With r2SCAN+rVV10, we obtain for silver indium ditelluride in #122 a density of 5.93 g/cm³, an energy above competing phases of -23 meV/atom and a cohesive energy of 3.03 eV/atom. In experiments on it, the density is 6.12 g/cm³ (chalcopyrite, X-ray) and the cohesive energy is 2.68 eV per atom (heat of atomization).